Computed values

Compound, Symmetry, Functional, Result
Ba1 Ga1 Rh1 Zn2, #123, DFT-r2SCAN, n(Ba 5p) per atom summed over filled states 6.0; centre of gravity of the occupied Ba 5p states with respect to the Fermi energy -14.23 eV; n(Rh 4d) per atom summed over filled states 8.7; centre of gravity of the occupied Rh 4d states with respect to the Fermi energy -2.91 eV; n(Zn 3d) per atom summed over filled states 10; centre of gravity of the occupied Zn 3d states with respect to the Fermi energy -7.27 eV
C36H26Cl2N2O8, #2, r²SCAN+rVV10, n(N 2p) per atom summed over filled states 3.4; occupied N 2p band centre relative to the VBM -6.66 eV; n(Cl 3p) per atom summed over filled states 5.1; occupied Cl 3p band centre relative to the VBM -3.31 eV
Rb1 S3 Sn1 Y1, #62, r²SCAN+rVV10, n(Rb 4p) per atom summed over filled states 6.0; occupied Rb 4p band centre relative to the VBM -11.28 eV; n(Y 4d) per atom summed over filled states 1.7; n(Sn 5s) per atom summed over filled states 1.6; occupied Sn 5s band centre relative to the VBM -6.24 eV; n(Sn 5p) per atom summed over filled states 2.0
Ge1 Sr2 Zn3, #25, DFT-r2SCAN, n(Zn 3d) per atom summed over filled states 10; centre of gravity of the occupied Zn 3d states with respect to the Fermi energy -7.32 eV; n(Ge 4s) per atom summed over filled states 1.7; centre of gravity of the occupied Ge 4s states with respect to the Fermi energy -8.13 eV; n(Ge 4p) per atom summed over filled states 4.3; centre of gravity of the occupied Ge 4p states with respect to the Fermi energy -1.86 eV
Ga2 Sn1 Sr8, #12, DFT-r2SCAN, n(Sn 5p) per atom summed over filled states 4.3; centre of gravity of the occupied Sn 5p states with respect to the Fermi energy -1.57 eV
Ga2 In5, #2, DFT-r2SCAN, n(In 5s) per atom summed over filled states 1.2; centre of gravity of the occupied In 5s states with respect to the Fermi energy -4.71 eV; n(In 5p) per atom summed over filled states 1.7; centre of gravity of the occupied In 5p states with respect to the Fermi energy -3.52 eV; n(Ga 4s) per atom summed over filled states 1.2; centre of gravity of the occupied Ga 4s states with respect to the Fermi energy -5.87 eV
Cs2 Hg3 S4, #72, r²SCAN+rVV10, n(Cs 5p) per atom summed over filled states 6.0; occupied Cs 5p band centre relative to the VBM -7.83 eV; n(Hg 5d) per atom summed over filled states 9.9; occupied Hg 5d band centre relative to the VBM -6.12 eV; n(S 3p) per atom summed over filled states 5.1; occupied S 3p band centre relative to the VBM -1.57 eV
C12H24Ca2CoN6O24, #2, r²SCAN+U+rVV10, n(N 2p) per atom summed over filled states 2.8; occupied N 2p band centre relative to the VBM -5.61 eV; n(H 1s) per atom summed over filled states 0.4; occupied H 1s band centre relative to the VBM -7.25 eV